Computed values

We ran rev-vdW-DF2 on the step in which adsorbed Mo(CH2CHCH2)4 and adsorbed O react to give adsorbed Mo(CH2CHCH2)3 and adsorbed CH2CH(CH2)O on Mo(110) (remark: this method missed its lab check; only an estimate, as no saddle converged) and found that its E_a relative to separately adsorbed reactants is 2.05 eV. When the step in which adsorbed CH3CH2C(O)CHCHCHC and adsorbed O react to give adsorbed CH3CH2C(O)CHCCHC and adsorbed OH on Ru(0001) is calculated with optB88-vdW//rev-vdW-DF2 (remark: the same calculation in rev-vdW-DF2 missed its lab check), the E_a relative to separately adsorbed reactants is 1.59 eV.